According to DFT-r2SCAN, the (11-20) surface of FrLuS2 (space group P63/mmc) (9.9 Å film) has an E_vac − E_CBM of 1.53 eV.
At the HSE12 level, a sheet of Mo2SeTe3 (space group P2/m) (2 layers) shows an E_vac − E_CBM of 3.93 eV.